compound & space group & theory & result \\
\hline
Br2Ca6IN3 & No. 164 & r2SCAN shifted to the HSE06 gap & refractive index at long wavelengths 2.14; electronic permittivity 4.57; refractive index at 589 nm 2.23; birefringence at long wavelengths 0.037; birefringence at 589 nm 0.040; Abbe number 16 \\
Br2CaClNa & No. 63 & r2SCAN+rVV10 shifted to the HSE06 gap & refractive index at long wavelengths 1.75; electronic permittivity 3.07; refractive index at 589 nm 1.78; birefringence at long wavelengths 0.032; birefringence at 589 nm 0.035; Abbe number 36 \\
F4InLi & No. 60 & r2SCAN shifted to the HSE06 gap & refractive index at long wavelengths 1.48; electronic permittivity 2.20; refractive index at 589 nm 1.49; birefringence at long wavelengths 0.011; birefringence at 589 nm 0.011; Abbe number 81 \\
AsBiO5Sr & No. 2 & r2SCAN shifted to the HSE06 gap & refractive index at long wavelengths 1.91; electronic permittivity 3.63; refractive index at 589 nm 1.95; birefringence at long wavelengths 0.041; birefringence at 589 nm 0.047; Abbe number 31 \\
KTlSO4 & P21/m & r2SCAN shifted to the HSE06 gap & refractive index at long wavelengths 1.69; electronic permittivity 2.84; refractive index at 589 nm 1.71; birefringence at long wavelengths 0.015; birefringence at 589 nm 0.017; Abbe number 41 \\
Cl5K2Pu & No. 62 & r2SCAN+rVV10 shifted to the HSE06 gap & refractive index at long wavelengths 1.69; electronic permittivity 2.87; refractive index at 589 nm 1.72; birefringence at long wavelengths 0.015; birefringence at 589 nm 0.021; Abbe number 44 \\
AlIn2Se6Y & No. 15 & r2SCAN+rVV10 shifted to the HSE06 gap & refractive index at long wavelengths 2.56; electronic permittivity 6.55; refractive index at 589 nm 2.82; birefringence at long wavelengths 0.120; birefringence at 589 nm 0.150; onset of direct absorption at 1 per μm 2.42 eV \\
C7H12O4 & No. 5 & r2SCAN+rVV10 shifted to the HSE06 gap & refractive index at long wavelengths 1.56; electronic permittivity 2.44; refractive index at 589 nm 1.57; birefringence at long wavelengths 0.041; birefringence at 589 nm 0.042; Abbe number 70 \\
Ca8H2OSb4 & No. 139 & r2SCAN shifted to the HSE06 gap & refractive index at long wavelengths 2.81; electronic permittivity 7.88; refractive index at 589 nm 3.38; birefringence at long wavelengths 0.046; birefringence at 589 nm 0.128; onset of direct absorption at 1 per μm 1.87 eV \\
Ba2Fe2O5 & P4/mmm & r2SCAN+U shifted to the HSE06 gap & refractive index at long wavelengths 2.16; electronic permittivity 4.66; refractive index at 589 nm 2.26; birefringence at long wavelengths 0.097; birefringence at 589 nm 0.135; onset of direct absorption at 1 per μm 3.49 eV \\
GeSi & No. 187 & r2SCAN shifted to the HSE06 gap & refractive index at long wavelengths 3.48; electronic permittivity 12.1; refractive index at 589 nm 4.06; birefringence at long wavelengths 0.148; birefringence at 589 nm 0.291; onset of direct absorption at 1 per μm 2.30 eV \\
Ca4CmO(BO3)3 & No. 8 & r2SCAN shifted to the HSE06 gap & refractive index at long wavelengths 1.73; electronic permittivity 2.98; refractive index at 589 nm 1.74; birefringence at long wavelengths 0.023; birefringence at 589 nm 0.023; Abbe number 58 \\
K2O6PoTe & No. 225 & r2SCAN shifted to the HSE06 gap & refractive index at long wavelengths 2.14; electronic permittivity 4.59; refractive index at 589 nm 2.25; onset of direct absorption at 1 per μm 3.46 eV; computed onset above band gap 1.46 eV; onset of direct absorption at 10 per μm 3.74 eV \\
CaF10Te2 & No. 15 & r2SCAN+rVV10 shifted to the HSE06 gap & refractive index at long wavelengths 1.63; electronic permittivity 2.66; refractive index at 589 nm 1.65; birefringence at long wavelengths 0.057; birefringence at 589 nm 0.061; Abbe number 49 \\
Li3O8RhSc3 & No. 166 & r2SCAN shifted to the HSE06 gap & refractive index at long wavelengths 2.12; electronic permittivity 4.49; refractive index at 589 nm 1.82; birefringence at long wavelengths 0.195; birefringence at 589 nm 0.797; onset of direct absorption at 1 per μm 1.83 eV \\
Cl4F2Rb2Rh & No. 12 & r2SCAN+rVV10 shifted to the HSE06 gap & refractive index at long wavelengths 1.87; electronic permittivity 3.51; refractive index at 589 nm 1.60; birefringence at long wavelengths 0.172; birefringence at 589 nm 0.581; onset of direct absorption at 1 per μm 1.84 eV \\
Na2CuAlF7 & Imma & r2SCAN shifted to the HSE06 gap & refractive index at long wavelengths 1.38; electronic permittivity 1.89; refractive index at 589 nm 1.38; birefringence at long wavelengths 0.029; birefringence at 589 nm 0.031; Abbe number 77 \\
F6GaInPb & No. 149 & r2SCAN shifted to the HSE06 gap & refractive index at long wavelengths 1.69; electronic permittivity 2.87; refractive index at 589 nm 1.74; birefringence at long wavelengths 0.030; birefringence at 589 nm 0.029; Abbe number 21 \\
F3HgK & No. 221 & r2SCAN shifted to the HSE06 gap & refractive index at long wavelengths 1.58; electronic permittivity 2.50; refractive index at 589 nm 1.61; onset of direct absorption at 1 per μm 5.27 eV; computed onset above band gap 2.99 eV; onset of direct absorption at 10 per μm 5.40 eV \\
CaCl5MnTl & No. 15 & r2SCAN+U+rVV10 shifted to the HSE06 gap & refractive index at long wavelengths 1.76; electronic permittivity 3.10; refractive index at 589 nm 1.79; birefringence at long wavelengths 0.035; birefringence at 589 nm 0.038; Abbe number 33 \\
K5PaS5 & C2/m & r2SCAN+rVV10 shifted to the HSE06 gap & refractive index at long wavelengths 1.97; electronic permittivity 3.88; refractive index at 589 nm 2.08; birefringence at long wavelengths 0.015; birefringence at 589 nm 0.041; Abbe number 10 \\
Mg3Ni3O8Pd & No. 166 & r2SCAN+U shifted to the HSE06 gap & refractive index at long wavelengths 2.09; electronic permittivity 4.36; refractive index at 589 nm 2.16; birefringence at long wavelengths 0.014; birefringence at 589 nm 0.011; Abbe number 20 \\
EuHfS3 & No. 62 & r2SCAN shifted to the HSE06 gap & refractive index at long wavelengths 3.08; electronic permittivity 9.46; refractive index at 589 nm 2.38; birefringence at long wavelengths 0.155; birefringence at 589 nm 0.270; onset of direct absorption at 1 per μm 1.33 eV \\
InSbTe3 & No. 160 & r2SCAN+rVV10 shifted to the HSE06 gap & refractive index at long wavelengths 4.97; electronic permittivity 24.7; refractive index at 589 nm 4.47; birefringence at long wavelengths 0.145; birefringence at 589 nm 0.293; onset of direct absorption at 1 per μm 0.98 eV \\